DFT results

## orthorhombic NaAgSe (space group #67)
DFT-PBEsol results
unit-cell edge length a: 6.945 Å
lattice parameter b: 8.227 Å
unit-cell parameter c: 5.617 Å
crystallographic density D_x: 4.342 g/cm³
average nearest-neighbor distance: 2.600 Å

## tetragonal CaLa5S8 (space group #82)
DFT-HSE06 results
elastic constant C33: 129.8 GPa
elastic constant C44: 33.13 GPa
Poisson's ratio (Hill): 0.294
isotropic aggregate V_P: 4.848 km/s
transverse elastic wave velocity in the polycrystal: 2.618 km/s
elastic-constant Debye temperature T_D: 303.8 K